DFT results

| crystal | symmetry | case | theory | remark | enthalpy of formation [eV atom⁻¹] | measured |
|---|---|---|---|---|---|---|
| BiYLaTe | R3m | - | DFT (LDA) | doubtful: it includes the strain energy of another functional's geometry | -1.3 | - |
| Ga<sub>6</sub>P<sub>5</sub>As | P31m | - | DFT-PBEsol | - | -0.4 | - |
| Al<sub>4</sub>Au<sub>3</sub>Pd | Cc | - | DFT-PBEsol | - | -0.5 | - |
| Zn<sub>2</sub>Hf<sub>3</sub> | P4/mmm | - | WC | doubtful: it includes the strain energy of another functional's geometry | -0.1 | - |
| Mg3La3Pd2In | P-62m | - | MS-B86bl | doubtful: it includes the strain energy of another functional's geometry | -0.5 | - |
| Ga<sub>4</sub>Rh | P-42<sub>1</sub>c | - | hybrid DFT (HSE06) | doubtful: it includes the strain energy of another functional's geometry | -0.4 | - |
| Ta<sub>3</sub>Ti<sub>3</sub>Ge<sub>4</sub> | Amm2 | - | DFT-PBEsol | - | -0.6 | - |
| CrB-type LaGa | Cmcm | - | MS-PBEl | doubtful: it includes the strain energy of another functional's geometry | -0.6 | - |
| Al<sub>3</sub>PdCaSr<sub>2</sub>Ge<sub>2</sub> | Amm2 | - | MACE-MPA-0 (machine-learned potential) | - | -0.6 | - |
| W<sub>3</sub>Se<sub>4</sub>STe | P1 | - | r2SCAN+D3(BJ) | - | -0.6 | - |
| RhCr<sub>8</sub> | I4/mmm | - | DFT-PBEsol | - | 0.1 | - |
| TaNb2Si4Ge2 | P1 | - | hybrid DFT (HSE06) | - | -0.5 | - |
| YAuSi | P-6m2 | - | r2SCAN+SOC | - | -1.0 | - |
| InP | P4<sub>2</sub>/mnm | - | PET-OMat-S (machine-learned potential) | - | -0.2 | InP (F-43m): formation enthalpy = -88.7 kJ/mol (298 K) |
| Cu<sub>2</sub>GeO<sub>3</sub> | Cc | - | WC | doubtful: it includes the strain energy of another functional's geometry | -0.8 | - |
| MnTi<sub>2</sub>Te<sub>6</sub> | C2/m | two-dimensional crystal, 1-layer slab | TM | doubtful: it includes the strain energy of another functional's geometry | -0.5 | - |
| TaNb2Mo7W | Cm | - | MACE-MPA-0 (machine-learned potential) | - | -0.1 | - |
| Mo<sub>2</sub>W<sub>4</sub>Nb<sub>5</sub>Ta | I4mm | - | DFT-PBEsol | - | -0.1 | - |
| Fe<sub>10</sub>B<sub>4</sub>GaGe | I422 | - | MACE-MPA-0 (machine-learned potential) | - | -0.2 | - |
| Ag<sub>2</sub>SiSTe<sub>2</sub> | Cmc2<sub>1</sub> | - | hybrid DFT (HSE06) | - | -0.2 | - |
| SrLa2S2F4 | I4/mmm | - | DFT (r2SCAN) | - | -3.7 | - |
| WV<sub>2</sub>Si<sub>5</sub>Ge | C2 | - | DFT (r2SCAN) | - | -0.3 | - |
| MgHgTe2 | I-42d | - | hybrid DFT (HSE06) | - | -0.7 | - |
| Al<sub>2</sub>S<sub>2</sub>Te | C2/m | - | r2SCAN+D3(BJ) | - | -1.0 | - |